DFT results

formula; symmetry; system; functional; remark; result
ordered Mg0.75Zn0.25O; No. 65; -; GGA-PBEsol; -; average volume per atom 9.4 Å³/atom
ordered ZrAl0.5In0.5; No. 47; -; LAK; -; average volume per atom 21.5 Å³/atom
TiSi4C5; I-4; +3.6% biaxial strain in the (001) plane, other dimensions held; GGA-PBEsol; -; "strain-induced change in total energy 38.22 meV atom⁻¹; average in-plane normal stress (+ tensile, − compressive) 14.63 GPa"
ordered Hf0.5Ti0.5Ge2; No. 38; -; r²SCAN; without LO-TO splitting; ω_max(Γ) 258 cm-1
ordered Cd0.25Zn0.75Se0.75Te0.25; No. 156; [11-20] axis strained uniaxially by -0.75%; GGA-PBEsol; -; average volume per atom 25.0 Å³/atom
vanadium molybdenum antimonide (V3Mo3Sb2); No. 155; -; r²SCAN; -; "ρab (phonon-limited, 300 K) 31.43 micro-ohm cm; phonon-limited electrical resistivity ρc at room temperature 31.70 micro-ohm cm; electron-phonon coupling parameter 0.551; electron mean free path at room temperature 3.967 nm"
strontium aluminum sulfide (SrAl4S7); No. 15; [010] axis strained uniaxially by +2%; r²SCAN; without LO-TO splitting; ω_max(Γ) 523 cm-1
silver indium gallium oxide (Ag3InGa2O6); No. 12; -; PET-OMAD-S (machine-learned potential); -; "speed of sound (shear waves, polycrystal) 2.444 km s⁻¹; θD from the mean sound velocity 350.2 K"
BaSr3Pd; I4mm; -; LDA; -; DOS within ~0.2 eV of EF 0.722 states/eV per atom
CaZn3SeTe3; R3m; +1.6% biaxial strain in the (0001) plane, other dimensions held; GGA-PBEsol; without LO-TO splitting; ω_max(Γ) 220 cm-1
Ba-Mg-Pt-Al compound BaMgPt2Al; No. 119; -; PET-MAD-S 1.6 (machine-learned potential); -; incompressibility 73 GPa
silver indium antimonide (AgInSb); No. 46; -; GGA-PBEsol; -; "mass per unit volume 8.390 g/cm3; mean nearest-neighbor separation 2.931 Å; a 5.705 Å; lattice parameter b 6.937 Å; cell length c 6.891 Å; average Sb-site bond length (15 nearest neighbors) 3.388 Å"
scandium indium tungsten oxide (ScInW2O8); No. 164; -; HSE; -; "a 5.856 Å; cell length c 7.544 Å; mass per unit volume 4.857 g/cm3; mean nearest-neighbor separation 1.901 Å"
Zn3Cd2S2Te3; Cm; -; r²SCAN; -; calculated energy gap 1.04 eV
barium tantalum niobium oxide (BaTaNbO6); No. 8; -; LDA; -; "orientationally averaged effective hole mass (harmonic average) 1.174 m0; mixing energy relative to BaTa2O6 and BaNb2O6 in the C2/m structure -0.242 meV atom⁻¹"
ordered Sr2AuAs0.5P0.5; No. 10; -; r²SCAN; -; calculated minimum vertical band gap 0.494 eV
Sr2GeO4; No. 40; -; r²SCAN; without LO-TO splitting; ω_max(Γ) 748 cm-1
alpha-SnS; -; (001) in-plane biaxial strain of -1.5%; r²SCAN; without LO-TO splitting; ω_max(Γ) 297 cm-1
ordered VW0.5Mo0.5; No. 225; at 3 GPa; GGA-PBEsol; -; average volume per atom 13.9 Å³/atom
lead cadmium sulfide (Pb3CdS4); No. 12; -; LDA; -; "speed of sound (shear waves, polycrystal) 1.979 km s⁻¹; θD from the mean sound velocity 230.7 K"
ordered Sr0.5Ca0.5Te; No. 123; -; DD-RSH-CAM; -; calculated minimum vertical band gap 2.716 eV
CoGa2Se4; I-42m; +0.75% biaxial strain in the (001) plane; HISS; -; "maximum spin magnetic moment on a single atom 2.643 Bohr magnetons; strain-induced change in total energy 0.749 meV atom⁻¹; average in-plane normal stress (+ tensile, − compressive) 0.670 GPa"
Y3HfZn4; P4/mmm; -; GGA-PBEsol; -; "lowest Γ-point phonon frequency excluding acoustic modes (imaginary reported as negative) 53.48 cm-1; ρab (phonon-limited, 300 K) 77.40 micro-ohm cm; phonon-limited electrical resistivity ρc at room temperature 140.0 micro-ohm cm; electron-phonon coupling parameter 0.672; electron mean free path at room temperature 1.863 nm"
TiSi3C4; No. 38; (001) in-plane biaxial strain of -1%; r²SCAN; -; "lowest Γ-point phonon frequency excluding acoustic modes (imaginary reported as negative) 193.0 cm-1; average lattice thermal conductivity at room temperature 139.3 W m⁻¹ K⁻¹; κl,avg (300 K, no isotope scattering) 155.4 W m⁻¹ K⁻¹"
ordered Ta2.5Nb1.5Pt; No. 38; -; r²SCAN; -; average volume per atom 17.4 Å³/atom
Mg3Cd; Pm-3m; -; optB88-vdW; doubtful; Fermi velocity averaged over the Fermi surface 10.45 10⁵ m/s
Rb2RuClBr5; No. 107; -; HSE; -; maximum spin magnetic moment on a single atom 1.551 Bohr magnetons
wurtzite CdTe; No. 186; +4.5% shear deformation between [11-20] and [1-100]; GGA-PBEsol; -; "strain-induced change in total energy 2.848 meV atom⁻¹; tangential stress 0.592 GPa"
Ba2CaSnSe3S; No. 6; -; r²SCAN; doubtful; average electron effective mass 0.47 m0
Au5SiP; No. 123; -; r²SCAN; -; "mass per unit volume 13.94 g/cm3; mean nearest-neighbor separation 2.688 Å; a 4.262 Å; cell length c 6.848 Å; Au-site bond distance averaged over the first neighbor shell 2.892 Å"
PbCd4Se5; Imm2; +5.4% shear strain between [100] and [010]; HSE; -; "mean nearest-neighbor separation 2.686 Å; shortest center-to-vertex distance in the Cd coordination polyhedron 2.651 Å; longest center-to-vertex distance in the Cd coordination polyhedron 2.715 Å"
scandium palladium phosphide (ScPdP); No. 189; -; HISS; -; DOS within ~0.2 eV of EF 0.105 states/eV per atom